First-principles data

In experiments on GaF3 (R-3c), the band gap is 9.8 eV. We ran r2SCAN-L on GaF3 (R-3c) and found that its computed band gap E$_{g}$ is 5.46 eV. We ran HSE06+D3 on matlockite-type barium fluorochloride (P4/nmm) and found that its computed band gap E$_{g}$ is 6.78 eV.